First-principles data

formula & symmetry & method & average of the 9 shortest interatomic distances from the Sm site [Å] \\
\hline
SmS₂ & P2₁/c & DFT-PBEsol & 2.908 \\